Formula & Symmetry & System & Functional & Remark & Workfunction [eV] \\
\hline
(1 0 0)-oriented ZrAgZnC₂ surface & I-4m2 & d_slab = 8.1 Å & r2SCAN+D3(BJ)-ATM & doubtful & 4.22 \\
Nb4V2C3 & C2/m & (110) surface, 9.0 Å film & GGA-PBE & - & 3.18 \\
hafnium nitride chloride & - & Nb replacing Hf in a sheet, 1 in every 8 substituted & r²SCAN & doubtful & 4.44 \\
TiAl4 & C2/m & (001) surface, 10.2 Å film & LDA & - & 3.81 \\
FeCoPd2 & Pmmm & (110) surface, 6.6 Å film & GGA-PBE & - & 4.84 \\
(0 1 0)-oriented marcasite-type iron diphosphide surface & - & d_slab = 16.8 Å & GGA-PBEsol & doubtful & 5.23 \\
(1 0 0)-oriented monoclinic cobalt monogermanide surface & C2/m & d_slab = 11.4 Å & GGA-PBEsol & - & 4.57 \\
L12 Pt3Fe & Pm-3m & (111) surface, 4.5 Å film & vdW-DF-cx & not the ground state & 5.54 \\